Simulation summary

Task: estimate the r2SCAN result for O at the [-111] Σ13 (431) symmetric tilt grain boundary in fcc Cu (solute coverage of one atom per 0.98 nm²) (remark: not checked against measurements).
Answer: free surface segregation energy of an interstitial solute relative to bulk Cu, solute left in place on cleaving (< 0 when bound) -1.75 eV

Q: What does r2SCAN give for N at the Cu(111)/α-quartz SiO2(0001) coincidence interface with O-terminated SiO2 (Γ = 1/0.66 atoms/nm², 4:1 interface supercell, twisted by 0°, SiO2 lattice strained 2.8% and 2.8%) (remark: not checked against measurements; an idealized interface, with no sites tried inside the SiO2; the conductor would break within itself first; the bare oxygen-rich face may have a lower form)?
A: The E_seg^FS, interstitial solute from bulk Cu to the Cu fracture surface (negative = bound) is -1.44 eV.

Q: What does r2SCAN give for interfacial O in the coincidence cell of Cu(111) on Ta-terminated trigonal Ta2N(0001) (Γ = 1/0.72 atoms/nm², 13:9 interface supercell, twisted by 13.9°, Ta2N lattice strained -1.2% and -1.2%) (remark: not checked against measurements; an idealized interface, with no sites tried inside the Ta2N; the conductor would break within itself first)?
A: The E_seg^FS, interstitial solute from bulk Cu to the Cu fracture surface (negative = bound) is -1.87 eV.

Q: What does r2SCAN give for interfacial O in the Cu(111)/Ta-TaN(0001) coincidence interface (Ta-terminated TaN, WC structure type) (Γ = 1/0.66 atoms/nm², 4:3 interface supercell, twisted by 30°, TaN lattice strained -0.6% and -0.6%) (remark: not checked against measurements; an idealized interface, with no sites tried inside the TaN; the host has moments that may be an artifact; the conductor would break within itself first)?
A: The fracture-surface segregation energy of an interstitial solute relative to bulk Cu, solute on the TaN side (negative if bound) is -5.72 eV.

Task: estimate the r2SCAN+rVV10 result for carbon at the coincidence interface joining Cu(111) to a graphene bilayer (0.66 nm² per solute atom, 12:13 coincidence of surface unit cells, 16.1° in-plane rotation, strain in graphene of -1.5% and -1.5%) (remark: not checked against measurements; an idealized interface, with no sites tried inside the graphene; may not be fully relaxed).
Answer: E_seg^FS, interstitial solute from bulk Cu to the Cu fracture surface (negative = bound) -0.28 eV

Task: estimate the r2SCAN result for H dopant at the coincident-lattice interphase boundary between Cu(111) and body-centred cubic Ta(110) (one solute per 0.78 nm² of interface, lattice-matched at 14:10 surface cells with a 10.2° twist, mismatch strain of 3.1% and -2.7% taken up by Ta) (remark: not checked against measurements; an idealized interface, with no sites tried inside the Ta; the conductor would break within itself first).
Answer: free-surface segregation energy from an interstitial site in bulk Cu (negative if bound) (solute on the Ta fracture surface) -1.46 eV

Task: estimate the r2SCAN result for C segregant at the N-terminated Cu(111)/TiN(111) coincidence interface (Γ = 1/0.66 atoms/nm², 4:3 interface supercell, twisted by 30°, TiN lattice strained -2.4% and -2.4%) (remark: not checked against measurements; an idealized interface, with no sites tried inside the TiN).
Answer: fracture-surface segregation energy of an interstitial solute relative to bulk Cu, solute on the TiN side (negative if bound) -1.96 eV